At the r²SCAN+rVV10 level, EtSH adsorbed on bare monoclinic ZrO2(001) (0.93 intact molecules per nm²) (remark: the surface is metastable, as it has a lower form; at best metastable, as a reacted form is lower in r2SCAN+rVV10) shows a Bader net charge on the adsorbed molecule or its fragments of 0.06 e and a vacuum level shift upon adsorption of -0.65 eV.
At the rev-vdW-DF2 level, SiH3SiH2 on Ni/Si-terminated NiSi(111) with 7.8 preadsorbed Ni atoms/nm² (surface cell area 1.16 nm²) (remark: an adsorbate has partly split; an adsorbed state may be short-lived) shows a net adsorbate charge (Bader partitioning of the electron density) of 0.23 e, a work function shift upon adsorption of 0.02 eV and an ω_max of the adsorbate (harmonic) of 2137 cm-1.
According to r²SCAN+rVV10, ClF3 on hydroxylated β-Ga2O3(010) with 5.8 nm⁻² terminal and 5.8 nm⁻² bridging OH (0.73 intact molecules per nm²) (remark: partly dissociated, with a bond stretched by over 18%; at best metastable, as a reacted form is lower in r2SCAN+rVV10) has a Bader net charge on the adsorbed molecule or its fragments of -0.32 e and a vacuum level shift upon adsorption of 0.32 eV.
At the rev-vdW-DF2 level, CHCHCH on the Ni-terminated (100) surface of δ-Ni2Si (axes b < a < c) bearing 19.1 Si atoms per nm² (surface cell area 1.05 nm²) (remark: the surface itself rearranges; the layer rearranges into a lower form than its reference; an adsorbed state may be short-lived) shows a net adsorbate charge (Bader partitioning of the electron density) of -1.87 e, a work function shift upon adsorption of -0.35 eV and an ω_max of the adsorbate (harmonic) of 3030 cm-1.
At the r²SCAN+rVV10 level, ZrCl4 on clean sphalerite-structure ZnS(110) (0.82 intact molecules per nm²) shows a Bader net charge on the adsorbed molecule or its fragments of -0.03 e and a vacuum level shift upon adsorption of 0.45 eV.
According to rev-vdW-DF2, OH adsorbed on Mo(321) precovered with 2.4 (Cp) per nm² (1.67 nm² cell) (remark: the layer rearranges into a lower form than its reference) has a net adsorbate charge (Bader partitioning of the electron density) of -0.63 e, a work function shift upon adsorption of 0.02 eV and an ω_max of the adsorbate (harmonic) of 3595 cm-1.
According to r²SCAN+rVV10, C2H6 on aminated m-HfO2(001) (3.8 bridging NH2 and 3.8 bridging OH per nm²) (0.95 intact molecules per nm²) (remark: the surface is metastable, as it has a lower form) has a Bader net charge on the adsorbed molecule or its fragments of -0.01 e and a vacuum level shift upon adsorption of -0.06 eV.
According to rev-vdW-DF2, SiH3SiH2 adsorbed on Rh(211) precovered with 5.6 Cl per nm² (1.07 nm² cell) (remark: a bond is so stretched that an adsorbate may be little more than its pieces; an adsorbed state may be short-lived) has a net adsorbate charge (Bader partitioning of the electron density) of 0.79 e, a work function shift upon adsorption of -0.42 eV and an ω_max of the adsorbate (harmonic) of 2170 cm-1.